Calculated properties

NbCuSi2 in P4/nmm
functional: r2SCAN meta-GGA
Drude lifetime of the electrons at 300 K: 36.5 fs
phonon-limited resistivity at 77 K by Ziman's formula in r2SCAN, with any correction for spin-orbit coupling: 2.01 μΩ cm
plasma energy in r2SCAN: 2.25 eV
rise of the phonon-limited resistivity with temperature at 300 K in r2SCAN, with any correction for spin-orbit coupling: 0.429 % per K
ratio of the highest to the lowest resistivity by direction in r2SCAN, with any correction for spin-orbit coupling: 1.23
phonon-limited resistivity at 300 K along the best direction in r2SCAN, with any correction for spin-orbit coupling: 23.06 μΩ cm